compound; symmetry; case; functional; surface energy [J/m2]
monoclinic Sc₂NiSi; P2₁/m, #11; (100) facet, no spin; DFT (r2SCAN); 1.13
cubic Ti₃InN; Pm3̄m, #221; (211) facet; DFT (r2SCAN); 2.03
tetragonal Ta₅Mn₄Ru; P4/mmm, #123; (105) facet, no spin; DFT (r2SCAN); 3.06
rhombohedral TiVO₃; R3c, #161; (112̄0) facet; DFT (r2SCAN); 1.66